Calculated properties

amorphous In-Ga-Zn-O (In:Ga:Zn = 2:1:3), O atom (bonded to 2 In and 2 Zn; 2.75 Å from the defect) at an O vacancy holding one H (charge +1; as H on metal; the missing O was bonded to 2 In, 1 Ga and 1 Zn; nearest metals Ga at 1.7 Å, In at 2.2 Å, In at 2.5 Å, Zn at 2.5 Å and Ga at 3.2 Å) by r2SCAN meta-GGA (remark: not checked against measurements; a learned potential made the glass; without the cell's charged background, about 0.2 eV higher per unit of positive charge; with the core hole its sign may differ) -> O 1s binding energy shift in the initial-state approximation, relative to the O mean in the pristine film 0.31 eV, ΔEB(O 1s, initial state) with respect to the same site in the defect-free cell 0.16 eV
amorphous Ga-Zn oxide (Ga:Zn = 2:1), O atom (bonded to 3 Ga; to 2 Ga and 2 Zn without the defect; 1.74 Å from the defect) at an O vacancy (charge +2; the missing O was bonded to 3 Ga; nearest metals Ga at 2.0 Å, Ga at 2.5 Å, Ga at 3.1 Å, Ga at 3.5 Å and Ga at 3.5 Å) by r2SCAN meta-GGA (remark: not checked against measurements; a learned potential made the glass; without the cell's charged background, about 0.2 eV higher per unit of positive charge; with the core hole its sign may differ) -> O 1s binding energy shift in the initial-state approximation, relative to the O mean in the pristine film 0.10 eV, ΔEB(O 1s, initial state) with respect to the same site in the defect-free cell 0.15 eV
gallium zinc oxide (amorphous, 5 Ga per 1 Zn), O atom (bonded to 2 Ga and 1 Zn; 2.80 Å from the defect) at an O vacancy holding one H (charge +1; as H on metal; the missing O was bonded to 3 Ga; nearest metals Ga at 1.7 Å, Ga at 1.8 Å, Ga at 2.6 Å, Ga at 3.3 Å and Ga at 3.4 Å) by r2SCAN meta-GGA (remark: not checked against measurements; a learned potential made the glass; includes a lasting rearrangement of the glass; without the cell's charged background, about 0.2 eV higher per unit of positive charge; with the core hole its sign may differ) -> O 1s binding energy shift in the initial-state approximation, relative to the O mean in the pristine film 0.44 eV, ΔEB(O 1s, initial state) with respect to the same site in the defect-free cell 0.24 eV
gallium zinc oxide (amorphous, 1 Ga per 5 Zn), O atom (bonded to 4 Zn; 3.98 Å from the defect) at interstitial H (charge -1; as a hydroxyl; nearest metals Zn at 2.4 Å, Zn at 2.5 Å, Zn at 2.5 Å, Zn at 2.8 Å and Zn at 3.1 Å) by r2SCAN meta-GGA (remark: not checked against measurements; a learned potential made the glass; it may ionize in a larger cell; metals trap two of the electrons, and in HSE06 such forms are almost never as stable as charge +1; without the cell's charged background, about 0.2 eV higher per unit of positive charge; with the core hole its sign may differ) -> O 1s binding energy shift in the initial-state approximation, relative to the O mean in the pristine film -0.15 eV, ΔEB(O 1s, initial state) with respect to the same site in the defect-free cell -0.10 eV
amorphous In-Ga-Zn-O (In:Ga:Zn = 2:3:1), O atom (bonded to 2 In, 1 Ga and 1 Zn; 3.61 Å from the defect) at an O vacancy with one H 4.2 Å away (charge -1; as H on metal; the missing O was bonded to 2 In and 2 Ga; the metals nearest to the vacant site are In at 1.6 Å, Zn at 1.8 Å, Ga at 1.9 Å, Ga at 3.1 Å and Ga at 3.6 Å) by r2SCAN meta-GGA (remark: not checked against measurements; a learned potential made the glass; it may ionize in a larger cell; metals trap two of the electrons, and in HSE06 such forms are almost never as stable as charge +1; without the cell's charged background, about 0.2 eV higher per unit of positive charge; with the core hole its sign may differ) -> O 1s binding energy shift in the initial-state approximation, relative to the O mean in the pristine film -0.49 eV, ΔEB(O 1s, initial state) with respect to the same site in the defect-free cell 0.12 eV
amorphous In-Zn oxide (In:Zn = 1:3), O atom (bonded to 2 In and 2 Zn; 2.65 Å from the defect) at an O vacancy (charge 0; the missing O was bonded to 2 In and 2 Zn; nearest metals In at 1.5 Å, In at 2.0 Å, Zn at 2.5 Å, Zn at 2.9 Å and Zn at 3.0 Å) by r2SCAN meta-GGA (remark: not checked against measurements; a learned potential made the glass; includes a lasting rearrangement of the glass; with the core hole its sign may differ) -> O 1s binding energy shift in the initial-state approximation, relative to the O mean in the pristine film 0.53 eV, ΔEB(O 1s, initial state) with respect to the same site in the defect-free cell 0.29 eV
InGaZnO₄ in the amorphous phase, O atom (bonded to 2 In, 1 Ga and 1 Zn; 3.36 Å from the defect) at an O vacancy holding one H (charge -1; as H on metal; the missing O was bonded to 2 Ga and 1 Zn; nearest metals Ga at 1.4 Å, Zn at 1.9 Å, Ga at 2.3 Å, Ga at 3.0 Å and Zn at 3.4 Å) by r2SCAN meta-GGA (remark: not checked against measurements; a learned potential made the glass; it may ionize in a larger cell; metals trap two of the electrons, and in HSE06 such forms are almost never as stable as charge +1; without the cell's charged background, about 0.2 eV higher per unit of positive charge; with the core hole its sign may differ) -> O 1s binding energy shift in the initial-state approximation, relative to the O mean in the pristine film -0.19 eV, ΔEB(O 1s, initial state) with respect to the same site in the defect-free cell -0.21 eV
amorphous In-Zn oxide (In:Zn = 2:1), O atom (bonded to 3 In and 1 Zn; 3.21 Å from the defect) at interstitial H (charge -1; as H on metal; nearest metals In at 1.7 Å, Zn at 1.8 Å, In at 2.1 Å, In at 3.3 Å and In at 3.4 Å) by r2SCAN meta-GGA (remark: not checked against measurements; a learned potential made the glass; usually not the lowest form at this charge; without the cell's charged background, about 0.2 eV higher per unit of positive charge; with the core hole its sign may differ) -> O 1s binding energy shift in the initial-state approximation, relative to the O mean in the pristine film 0.15 eV, ΔEB(O 1s, initial state) with respect to the same site in the defect-free cell -0.04 eV
amorphous In-Zn oxide (In:Zn = 5:1), O atom (bonded to 4 In; 3.67 Å from the defect) at interstitial H (charge -1; as a hydroxyl; nearest metals In at 2.4 Å, In at 2.7 Å, In at 2.8 Å, In at 2.8 Å and Zn at 3.2 Å) by r2SCAN meta-GGA (remark: not checked against measurements; a learned potential made the glass; it may ionize in a larger cell; metals trap two of the electrons, and in HSE06 such forms are almost never as stable as charge +1; includes a lasting rearrangement of the glass; without the cell's charged background, about 0.2 eV higher per unit of positive charge; with the core hole its sign may differ) -> O 1s binding energy shift in the initial-state approximation, relative to the O mean in the pristine film 0.27 eV, ΔEB(O 1s, initial state) with respect to the same site in the defect-free cell 0.16 eV
gallium zinc oxide (amorphous, 1 Ga per 1 Zn), O atom (of a hydroxyl; neighbours Ga at 1.86 Å (which has 4 O), Zn at 1.97 Å (4 O); H at 0.986 Å; 0.99 Å from the defect) at interstitial H (charge +1; as a hydroxyl; nearest metals Ga at 2.4 Å, Zn at 2.4 Å, Ga at 2.7 Å, Ga at 2.7 Å and Zn at 2.9 Å) by r2SCAN meta-GGA (remark: not checked against measurements; a learned potential made the glass; includes a lasting rearrangement of the glass; without the cell's charged background, about 0.2 eV higher per unit of positive charge; with the core hole its sign may differ) -> O 1s binding energy shift in the initial-state approximation, relative to the O mean in the pristine film 0.57 eV, ΔEB(O 1s, initial state) with respect to the same site in the defect-free cell 0.86 eV
amorphous In-Ga oxide (In:Ga = 1:1), O atom (bonded to 1 In and 2 Ga; 3.01 Å from the defect) at interstitial H (charge -1; as H on metal; nearest metals In at 1.8 Å, In at 2.0 Å, Ga at 3.1 Å, Ga at 3.5 Å and Ga at 3.7 Å) by r2SCAN meta-GGA (remark: not checked against measurements; a learned potential made the glass; usually not the lowest form at this charge; without the cell's charged background, about 0.2 eV higher per unit of positive charge; with the core hole its sign may differ) -> O 1s binding energy shift in the initial-state approximation, relative to the O mean in the pristine film 0.17 eV, ΔEB(O 1s, initial state) with respect to the same site in the defect-free cell -0.13 eV
amorphous In-Ga-Zn oxide (In:Ga:Zn = 4:2:3), O atom (bonded to 3 In and 1 Ga; 3.77 Å from the defect) at an O vacancy holding one H (charge -1; as H on metal; the missing O was bonded to 3 In and 1 Zn; nearest metals In at 2.0 Å, In at 2.0 Å, Zn at 2.3 Å, In at 2.7 Å and Zn at 3.2 Å) by r2SCAN meta-GGA (remark: not checked against measurements; a learned potential made the glass; it may ionize in a larger cell; metals trap two of the electrons, and in HSE06 such forms are almost never as stable as charge +1; without the cell's charged background, about 0.2 eV higher per unit of positive charge; with the core hole its sign may differ) -> O 1s binding energy shift in the initial-state approximation, relative to the O mean in the pristine film -0.32 eV, ΔEB(O 1s, initial state) with respect to the same site in the defect-free cell -0.17 eV
indium gallium oxide (amorphous, 2 In per 1 Ga), O atom (bonded to 1 In and 2 Ga; to 2 In and 2 Ga without the defect; 2.09 Å from the defect) at interstitial H (charge -1; as a hydroxyl; nearest metals Ga at 2.5 Å, In at 2.6 Å, In at 2.7 Å, Ga at 2.8 Å and In at 3.5 Å) by r2SCAN meta-GGA (remark: not checked against measurements; a learned potential made the glass; it may ionize in a larger cell; metals trap two of the electrons, and in HSE06 such forms are almost never as stable as charge +1; without the cell's charged background, about 0.2 eV higher per unit of positive charge; with the core hole its sign may differ) -> O 1s binding energy shift in the initial-state approximation, relative to the O mean in the pristine film -0.16 eV, ΔEB(O 1s, initial state) with respect to the same site in the defect-free cell -0.49 eV
amorphous In-Ga-Zn-O (In:Ga:Zn = 10:1:1), O atom (bonded to 4 In; 2.77 Å from the defect) at an O vacancy holding one H (charge -1; as H on metal; the missing O was bonded to 2 In and 1 Ga; nearest metals In at 1.6 Å, In at 2.1 Å, Ga at 2.4 Å, Zn at 3.6 Å and In at 3.9 Å) by r2SCAN meta-GGA (remark: not checked against measurements; a learned potential made the glass; it may ionize in a larger cell; metals trap two of the electrons, and in HSE06 such forms are almost never as stable as charge +1; without the cell's charged background, about 0.2 eV higher per unit of positive charge; with the core hole its sign may differ) -> O 1s binding energy shift in the initial-state approximation, relative to the O mean in the pristine film 0.42 eV, ΔEB(O 1s, initial state) with respect to the same site in the defect-free cell -0.07 eV
Ga₂O₃ in the amorphous phase, O atom (bonded to 2 Ga; 3.36 Å from the defect) at an O vacancy (charge +2; the missing O was bonded to 3 Ga; nearest metals Ga at 2.3 Å, Ga at 2.3 Å, Ga at 2.5 Å, Ga at 3.1 Å and Ga at 3.1 Å) by r2SCAN meta-GGA (remark: not checked against measurements; a learned potential made the glass; without the cell's charged background, about 0.2 eV higher per unit of positive charge; with the core hole its sign may differ) -> O 1s binding energy shift in the initial-state approximation, relative to the O mean in the pristine film -0.61 eV, ΔEB(O 1s, initial state) with respect to the same site in the defect-free cell 0.47 eV
amorphous In-Ga-Zn-O (In:Ga:Zn = 1:3:6), O atom (bonded to 4 Zn; 3.08 Å from the defect) at interstitial H (charge -1; as a hydroxyl; nearest metals Zn at 2.4 Å, Ga at 2.4 Å, Zn at 2.5 Å, Zn at 2.6 Å and Ga at 2.6 Å) by r2SCAN meta-GGA (remark: not checked against measurements; a learned potential made the glass; metals trap two of the electrons, and in HSE06 such forms are almost never as stable as charge +1; includes a lasting rearrangement of the glass; without the cell's charged background, about 0.2 eV higher per unit of positive charge; with the core hole its sign may differ) -> O 1s binding energy shift in the initial-state approximation, relative to the O mean in the pristine film -0.36 eV, ΔEB(O 1s, initial state) with respect to the same site in the defect-free cell -0.19 eV
amorphous In-Ga-Zn-O (In:Ga:Zn = 1:4:1), O atom (bonded to 1 In, 1 Ga and 1 Zn; 3.45 Å from the defect) at an O vacancy (charge 0; the missing O was bonded to 3 Ga; nearest metals Ga at 1.4 Å, Ga at 1.7 Å, Ga at 2.4 Å, Ga at 3.5 Å and In at 3.6 Å) by r2SCAN meta-GGA (remark: not checked against measurements; a learned potential made the glass; with the core hole its sign may differ) -> O 1s binding energy shift in the initial-state approximation, relative to the O mean in the pristine film -0.21 eV, ΔEB(O 1s, initial state) with respect to the same site in the defect-free cell 0.06 eV
amorphous In-Ga-Zn oxide (In:Ga:Zn = 2:1:1), O atom (bonded to 3 In and 1 Ga; to 2 In and 1 Ga without the defect; 3.37 Å from the defect) at an O vacancy with one H 3.7 Å away (charge -1; as H on metal; the missing O was bonded to 1 In, 1 Ga and 1 Zn; the metals nearest to the vacant site are In at 2.2 Å, In at 2.6 Å, Ga at 3.3 Å, Zn at 3.6 Å and Ga at 3.8 Å) by r2SCAN meta-GGA (remark: not checked against measurements; a learned potential made the glass; it may ionize in a larger cell; metals trap two of the electrons, and in HSE06 such forms are almost never as stable as charge +1; includes a lasting rearrangement of the glass; without the cell's charged background, about 0.2 eV higher per unit of positive charge; with the core hole its sign may differ) -> O 1s binding energy shift in the initial-state approximation, relative to the O mean in the pristine film -0.01 eV, ΔEB(O 1s, initial state) with respect to the same site in the defect-free cell 0.28 eV
indium zinc oxide (amorphous, 1 In per 1 Zn), O atom (neighbours Zn at 1.94 Å (which has 4 O), In at 2.13 Å (5 O), In at 2.24 Å (5 O), In at 2.24 Å (6 O)), sample 6, generated by quenching, no defect introduced by r2SCAN meta-GGA (remark: not checked against measurements; a learned potential made the glass) -> O 1s binding energy shift in the initial-state approximation, relative to the O mean in the pristine film 0.40 eV
amorphous In2O3, O atom (bonded to 3 In; to 4 In without the defect; 2.77 Å from the defect) at interstitial H (charge -1; as a hydroxyl; nearest metals In at 2.5 Å, In at 2.7 Å, In at 2.8 Å, In at 2.9 Å and In at 2.9 Å) by r2SCAN meta-GGA (remark: not checked against measurements; a learned potential made the glass; it may ionize in a larger cell; metals trap two of the electrons, and in HSE06 such forms are almost never as stable as charge +1; includes a lasting rearrangement of the glass; without the cell's charged background, about 0.2 eV higher per unit of positive charge; with the core hole its sign may differ) -> O 1s binding energy shift in the initial-state approximation, relative to the O mean in the pristine film -0.29 eV, ΔEB(O 1s, initial state) with respect to the same site in the defect-free cell -0.14 eV
indium zinc oxide (amorphous, 1 In per 2 Zn), O atom (bonded to 2 In and 2 Zn; 2.61 Å from the defect) at interstitial H (charge -1; as H on metal; nearest metals Zn at 1.6 Å, In at 2.2 Å, Zn at 2.4 Å, In at 3.1 Å and Zn at 3.1 Å) by r2SCAN meta-GGA (remark: not checked against measurements; a learned potential made the glass; usually not the lowest form at this charge; without the cell's charged background, about 0.2 eV higher per unit of positive charge; with the core hole its sign may differ) -> O 1s binding energy shift in the initial-state approximation, relative to the O mean in the pristine film 0.10 eV, ΔEB(O 1s, initial state) with respect to the same site in the defect-free cell 0.22 eV
gallium zinc oxide (amorphous, 1 Ga per 2 Zn), O atom (bonded to 4 Zn; 2.96 Å from the defect) at an O vacancy holding one H (charge -1; as H on metal; the missing O was bonded to 1 Ga and 3 Zn; nearest metals Ga at 1.7 Å, Zn at 1.9 Å, Zn at 2.1 Å, Zn at 2.3 Å and Ga at 3.5 Å) by r2SCAN meta-GGA (remark: not checked against measurements; a learned potential made the glass; metals trap two of the electrons, and in HSE06 such forms are almost never as stable as charge +1; without the cell's charged background, about 0.2 eV higher per unit of positive charge; with the core hole its sign may differ) -> O 1s binding energy shift in the initial-state approximation, relative to the O mean in the pristine film -0.40 eV, ΔEB(O 1s, initial state) with respect to the same site in the defect-free cell -0.26 eV
amorphous In-Ga-Zn-O (In:Ga:Zn = 3:2:1), O atom (bonded to 4 In; 3.00 Å from the defect) at an O vacancy holding one H (charge +1; as H on metal; the missing O was bonded to 3 In and 1 Ga; nearest metals In at 2.1 Å, In at 2.3 Å, In at 2.3 Å, Ga at 2.4 Å and Ga at 3.7 Å) by r2SCAN meta-GGA (remark: not checked against measurements; a learned potential made the glass; without the cell's charged background, about 0.2 eV higher per unit of positive charge; with the core hole its sign may differ) -> O 1s binding energy shift in the initial-state approximation, relative to the O mean in the pristine film 0.00 eV, ΔEB(O 1s, initial state) with respect to the same site in the defect-free cell 0.07 eV
amorphous In-Ga-Zn-O (In:Ga:Zn = 3:1:2), O atom (bonded to 1 In and 2 Ga; 2.46 Å from the defect) at an O vacancy holding two H (charge 0; as two H on metals; the missing O was bonded to 2 In, 1 Ga and 1 Zn; nearest metals In at 2.0 Å, In at 2.2 Å, Ga at 2.3 Å, Zn at 2.8 Å and Ga at 3.3 Å) by r2SCAN meta-GGA (remark: not checked against measurements; a learned potential made the glass; includes a lasting rearrangement of the glass; with the core hole its sign may differ) -> O 1s binding energy shift in the initial-state approximation, relative to the O mean in the pristine film -0.07 eV, ΔEB(O 1s, initial state) with respect to the same site in the defect-free cell -0.35 eV